[optB88-vdW//rev-vdW-DF2] reaction Ru(cyclo[CCHCHCHCH])(Cp)* → Ru(Cp)* + cyclo[CCHCHCHCH]* on Ru/Si-terminated CsCl-type RuSi(110) (remark: this method puts whole depositions too far uphill): ΔE of reaction with adsorbates at infinite separation = 0.37 eV
[harmonic transition-state theory on optB88-vdW//rev-vdW-DF2] reaction Ru(EtCp)(dmpd)* → Ru(CH3C(CH)CHC(CH2)CH3)(EtCp)* + H* on Ru(0001) precovered with 7.5 O per nm², 1.59 nm² cell, dmpd: 2,4-dimethylpentadienyl (remark: the same calculation in rev-vdW-DF2 missed its lab check on clean surfaces' barriers; any barrier to entering the layer is left out; may be too fast, as any rise to the separated fragments isn't counted): log10(reaction probability per collision from the gas) at 300 °C, site blocking by the layer ignored = 0.0